DFT results

berlinite (AlPO4) in P3121 by r²SCAN → static dielectric constant 4.5; vs measured: static permittivity 4.62 (berlinite, single crystal, along c, constant stress)